NiF2(110), reaction Ni* + F* + Zn(C2H5)2(g) → Ni(C2H5)* + ZnF(C2H5)(g) at a top Ni atom (originally bonded to 5 F), 1.20 nm² cell by HSE06-D3(BJ)//r2SCAN+rVV10 (remark: not checked against measurements) => reaction energy of the ligand uptake step 1.27 eV
Ir3Ta(111) slab [#221], Cu₃Au-type (L1₂) slab, 15.7 Å thick, 1×1 lateral cell, relaxed, interlayer spacing at the cut 2.25 Å, Ir and Ta both in the top layer on each side, Ta atom at a depth of 0.03 Å below the top atom by r²SCAN => atomic displacement along the outward surface normal from the bulk-truncated position -0.09 Å, displacement parallel to the surface from the ideal bulk site 0.00 Å, net Bader charge 1.58 e, shortest Ta-Ir interatomic distance 2.684 Å
a Ge dangling bond (backed by two Ge and one O) near the interface of Al2O3 on Ge(001), 0.3 Å into the Ge from interface 2, the lower (001) face of Ge against Al2O3, total charge 0, reaction: Ge-H + HF → Ge-F + H2 by RPBE (remark: one path at one site in one model; the products have a lower arrangement; not checked against measurements) => final-state energy EFS measured from the neutral passivated site and gas-phase HF at infinite separation 1.43 eV
GaF3(01-12) with one added GaF3 unit, reaction Ga* + 3 F* + 3 CH3OH(g) → Ga(OCH3)3(g) + 3 HF(g) at the added Ga atom (originally bonded to 6 F), 2.01 nm² cell by HSE06-D3(BJ)//r2SCAN+rVV10 (remark: r2SCAN+rVV10 missed its lab check on which materials etch) => overall reaction energy, normalised to the number of atoms removed 3.26 eV
reaction Co(acac)2(g) + 16/3 O3(g) → Co(s) + 10 CO2(g) + 7 H2(g), acac: acetylacetonate by r2SCAN+rVV10//rev-vdW-DF2 (remark: this method missed its lab check, putting depositions too far uphill) => electronic contribution to the reaction energy -38.50 eV, reaction free energy at 200 °C with each gas at 1 bar -46.07 eV, reaction free energy at 300 °C with each gas at 1 bar -47.41 eV, reaction free energy at 400 °C with each gas at 1 bar -48.75 eV
a single Ag adatom on Ru(0001) under 1.5% of biaxial compression by transition-state theory on PBEsol with r2SCAN+rVV10's prefactor (remark: not checked against measurements; only a scale, as the barrier is under 3 kT) => k_hop per path along the easiest direction (T = 25 °C) 7.5e+10 s⁻¹, k_hop per path along the easiest direction (T = 100 °C) 1.3e+11 s⁻¹, k_hop per path along the easiest direction (T = 250 °C) 2.4e+11 s⁻¹, k_hop per path along the easiest direction (T = 400 °C) 3.4e+11 s⁻¹
(0001) surface of β-Si3N4 covered with NH2 (6.0 nm⁻²) and NH (6.0 nm⁻²), reaction N-InMe(NH2)* + NH3 → N-In(NH2)2* + CH4 (co-reactant's ligand exchange; following N-H* + InMe3 → N-InMe2* + CH4 and then N-InMe2* + NH3 → N-InMe(NH2)* + CH4; the grafted In is bonded to one N and two NH2 of the surface), slab area 1.50 nm² per cell by RPBE//r2SCAN+rVV10 (remark: not checked against measurements) => E_ads before reaction (negative = bound) -0.09 eV, reaction energy from separated reactants to separated products -0.44 eV, ΔE (separated reactants → adsorbed products, before desorption) -0.40 eV, desorption energy E_des of the gaseous product -0.04 eV
O-vacancy defect near the interface between HfO2 and Ge(001), 1.2 Å into the amorphous HfO2 from interface 1, the upper (001) face of Ge against HfO2, at a site bonded to 1 Ge + 1 Hf, Fermi level at the VBM of Ge, against O2 molecules by r²SCAN (remark: one site in one model; not converged with the cell's size; not checked against measurements) => formation energy for a defect charge of +1 3.13 eV
amorphous form of In2O3, In atom (bonded to 6 O; 3.08 Å from the defect) at an O vacancy (charge +2; the missing O was bonded to 4 In; nearest metals In at 2.4 Å, In at 2.4 Å, In at 2.4 Å, In at 2.5 Å and In at 3.1 Å) by LAK on r2SCAN geometries (remark: such values missed their lab check, which had only other elements; a learned potential made the glass; the sign means little, as η is near 1) => C_Q(¹¹⁵In) 147 MHz
c-boron nitride, In_i diffusion, path: the lowest for long-range travel, charge +1 by GGA-PBEsol (remark: not checked against measurements) => lowest eigenvalue of the saddle-point elastic dipole tensor relative to the orientation-averaged ground state (positive for lattice expansion) -21.5 eV, second-largest eigenvalue of the migration dipole tensor P_sad − ⟨Pgs⟩, ground state averaged over its orientations, positive sign for dilation 5.8 eV, largest principal value of the saddle-point elastic dipole tensor relative to the orientationally averaged ground-state dipole tensor (positive for lattice expansion) 19.8 eV
N(ads) on Mo(110) carrying 1.7 preadsorbed ethylbenzene molecules per square nanometre, 1.75 nm² cell, PhEt: ethylbenzene by optB88-vdW//rev-vdW-DF2 (remark: the same calculation in rev-vdW-DF2 missed its lab check on clean surfaces; the search may have missed a lower arrangement of the layer) => ΔE_form (ref. NH3(g) and H2(g)) -1.10 eV
Pd(111)/Pca2_1-ZrO2(111)/Pd(111) junction in short circuit, monodomain ferroelectric 6 cation layers thick, fcc Pd strained to be commensurate with it, sharp interfaces, zero of polarization at cubic fluorite by PBEsol on r2SCAN+rVV10 geometries (remark: not checked against measurements) => electric field across the film thickness (negative when opposing the polarisation) -1.0 MV/cm
amorphous HfSiO4 network, reaction Si-O + H2S → Si-SH + H-O of one molecule with one Si-O bond, a single typical 1.62 Å bond between the attacked Si (bound to 4 O) and the leaving O (bound to 2 Si, bond angle 138°) by transition-state theory on r2SCAN+rVV10 (remark: not checked against measurements; a learned potential made the glass; may be several orders of magnitude too high; the search is unsure in glasses with a metal; no tunnelling or back reaction) => lg k at 25 °C (rate constant k in s⁻¹, reactant molecule already beside the bond) -28.3, log₁₀ k_eff (effective rate per bond in s⁻¹, equilibrium with 1 bar gas, 25 °C) -38.0
gaseous Hf((CH3)3CNH)F3 by ωB97X-D3(BJ) => permanent dipole moment 3.31 D
H-covered Ge(111), neutral Bi atom on Ge's site, periodic surface cell, 1.25 nm² by rev-vdW-DF2//r2SCAN+rVV10 (remark: r2SCAN+rVV10 missed its lab check) => E_seg(8→1) (negative = favourable) 0.07 eV, energy of the substituent in layer 2 relative to layer 8 (negative if favourable) 0.11 eV, segregation energy from the eighth atomic layer to the third atomic layer (negative if favourable) -0.01 eV, 8th-to-4th-layer segregation energy (negative if favourable) 0.02 eV, E_seg(8→1) with the site's H desorbed as ½ H2 (negative = favourable) -1.40 eV
wurtzite aluminum nitride, nearest-neighbor Be_Al–Y_Al pair, global-minimum configuration found for each charge state by DD-r2SCAN (remark: not checked against measurements) => lowest principal value of the force dipole tensor at defect charge q = 0 (positive when it dilates the crystal) 7.0 eV, median of the three elastic dipole tensor eigenvalues for the defect with charge 0 (positive when the crystal tends to expand) 9.5 eV, maximum eigenvalue of the elastic dipole tensor Pij for q = 0 (positive = expansive) 13.6 eV